Computed values

Within r²SCAN on HSE06 geometries, Mg_Si–C_i in 4H-SiC [No. 186] (4H polytype, charge +1, spin 1/2, on the quasi-cubic site of Si, about Cs symmetry, nucleus: Si with 4 C at 1.87 to 1.95 Å, 3.04 Å from the atom with the most spin, mean of 2 alike) (remark: the isotropic part lacks core polarization) is found to have a Si-29 contact hyperfine constant of -13.6 MHz and an axial component b of the ²⁹Si hyperfine tensor (A∥ = a + 2b) of -2.26 MHz.
Within HSE, C_Al–F_O in alpha-Al2O3 [No. 167] (charge +1, spin 1/2, about C1 symmetry, nucleus: Al with 5 O at 1.83 to 2.13 Å and 1 F at 1.85 Å, 3.17 Å from the atom with the most spin) (remark: the isotropic part lacks core polarization) is found to have an isotropic component of the aluminum-27 hyperfine interaction of 18.1 MHz and a b(²⁷Al) = (A_∥ − A_iso)/2 of 1.55 MHz.
antiparallel BL CaI2 in the AbC AcB → AbC BaC sliding transition (stacking written from the bottom layer up, anion sites capitalized) was studied in r²SCAN+rVV10 (remark: not checked against measurements), where its FK-model line energy of a shear stacking boundary equals 0.379 eV/nm, its E_DW (tensile wall, FK model) equals 0.599 eV/nm and its tensile soliton width (Frenkel-Kontorova model) equals 4.89 nm.
Within HSE, Rh on Hf's site in HfZrO4 [Pc] (net spin 1 μB at charge -2 and 0 μB at charge -3, in a metastable form at charge -2) (remark: the host also self-traps holes; such energies were too low in their lab check) is found to have a vertical transition energy for radiative hole capture, initial charge state -3 of 2.46 eV and a vertical photoionisation energy for hole release from charge state -2 of 4.80 eV.